When a neutral V_Se center (4-fold site) in Co9Se8 [I4/mmm, no. 139] (34-atom simulation cell) is calculated with WC, the density of states within about 0.4 eV of the Fermi level is 0.770 states/eV per atom, the spin polarisation near the Fermi level is -14.09 %, the net spin moment of the cell is 4.375 μB and the largest spin moment on one atom is 1.334 μB.
When Al substituting for Ge in Co5Ge3 [P63/mcm] (1 in 12) is calculated with HSE06 (remark: doubtful: the run may have ended in a false, metastable or unconverged electronic or spin state), the density of states within about 0.4 eV of the Fermi level is 0.118 states/eV per atom, the spin polarisation near the Fermi level is 51.63 %, the net spin moment of the cell is 27 μB and the largest spin moment on one atom is 1.924 μB.